At the DFT-r2SCAN level, the (110) surface of CaScZnGa [F-43m] (12.2 Å film) shows a nearest-neighbor distance averaged over all atoms of 2.902 Å, a vertical distance between the film's topmost and bottommost nuclei of 10.67 Å and a shortest nearest-neighbor distance of 2.795 Å.
At the DFT-r2SCAN level, AgAl2SiSr (010) [Imm2] (8.8 Å thin film) shows a nearest-neighbor distance averaged over all atoms of 2.700 Å, a vertical distance between the film's topmost and bottommost nuclei of 7.094 Å and a shortest nearest-neighbor distance of 2.490 Å.
At the DFT-r2SCAN level, the (100) surface of Fe2Pd8Al [C2/m] (6.6 Å film) shows a nearest-neighbor distance averaged over all atoms of 2.527 Å, a vertical distance between the film's topmost and bottommost nuclei of 5.153 Å and a shortest nearest-neighbor distance of 2.469 Å.
At the DFT-r2SCAN level, Ba2GeNi (11-20) [R3m] (8.5 Å thin film) shows a nearest-neighbor distance averaged over all atoms of 2.747 Å, a vertical distance between the film's topmost and bottommost nuclei of 6.781 Å and a shortest nearest-neighbor distance of 2.343 Å.
At the DFT-HSE06 level, the (010) surface of MgZnS2 [Pnma] (9.1 Å film) shows a nearest-neighbor distance averaged over all atoms of 2.319 Å, a vertical distance between the film's topmost and bottommost nuclei of 7.795 Å and a shortest nearest-neighbor distance of 2.209 Å.
At the DFT-HSE06 level, HgSe4Zn3 (11-20) [P3m1] (4.1 Å thin film) shows a nearest-neighbor distance averaged over all atoms of 2.408 Å, a vertical distance between the film's topmost and bottommost nuclei of 2.768 Å and a shortest nearest-neighbor distance of 2.381 Å.
At the DFT-r2SCAN level, NTiZr (001) [C2/m] (9.9 Å thin film) shows a nearest-neighbor distance averaged over all atoms of 2.117 Å, a vertical distance between the film's topmost and bottommost nuclei of 7.564 Å and a shortest nearest-neighbor distance of 2.028 Å.
According to DFT-r2SCAN, PtSbSr (11-20) [P-6m2] (4.5 Å thin film) has a nearest-neighbor distance averaged over all atoms of 2.776 Å, a vertical distance between the film's topmost and bottommost nuclei of 3.403 Å and a shortest nearest-neighbor distance of 2.597 Å.
At the DFT-r2SCAN level, Cu2Pd (001) [I4/mmm] (17.8 Å thin film) shows a nearest-neighbor distance averaged over all atoms of 2.504 Å, a vertical distance between the film's topmost and bottommost nuclei of 16.30 Å and a shortest nearest-neighbor distance of 2.446 Å.
At the r²SCAN+D3(BJ) level, a sheet of SnTe4Zr [Cmc21] (2 ML) shows a nearest-neighbor distance averaged over all atoms of 2.830 Å, a height difference Δz between the highest and lowest atoms of 15.83 Å and an average interlayer distance d of 8.255 Å.
At the DFT-PBEsol level, a (110) film of AsLa2Sb (roughly 9 Å in thickness, a {100} face of the cubic parent, outermost lanthanum substituted with yttrium) shows a nearest-neighbor distance averaged over all atoms of 2.981 Å, a height difference Δz between the highest and lowest atoms of 6.451 Å and a nearest-neighbour distance from a substitution site to the rest of the slab of 2.810 Å.
At the DFT-PBEsol level, a (10-10) film of Mn2Fe3Al4 (about 14 Å thick (on the ordered crystal's own axes), with Ga for the outermost Al) shows a nearest-neighbor distance averaged over all atoms of 2.387 Å, a height difference Δz between the highest and lowest atoms of 13.03 Å and a nearest-neighbour distance from a substitution site to the rest of the slab of 2.414 Å.
At the DFT-PBEsol level, a (101) film of Ti4SiBi2 (about 9 Å thick (on the ordered crystal's own axes), with Zr for the outermost Ti) shows a nearest-neighbor distance averaged over all atoms of 2.614 Å, a height difference Δz between the highest and lowest atoms of 7.879 Å and a nearest-neighbour distance from a substitution site to the rest of the slab of 2.586 Å.
At the DFT-HSE06 level, PRbS3 (110) [Immm] (5.4 Å thin film) shows a nearest-neighbor distance averaged over all atoms of 2.302 Å, a vertical distance between the film's topmost and bottommost nuclei of 2.579 Å and a shortest nearest-neighbor distance of 1.973 Å.
At the DFT-HSE06 level, the (11-20) surface of FrLuSe2 [R-3m] (10.3 Å film) shows a nearest-neighbor distance averaged over all atoms of 2.973 Å, a vertical distance between the film's topmost and bottommost nuclei of 9.688 Å and a shortest nearest-neighbor distance of 2.667 Å.
According to DFT-r2SCAN, Al5CuIr4 (101) [P4/mmm] (8.8 Å thin film) has a nearest-neighbor distance averaged over all atoms of 2.493 Å, a vertical distance between the film's topmost and bottommost nuclei of 8.089 Å and a shortest nearest-neighbor distance of 2.431 Å.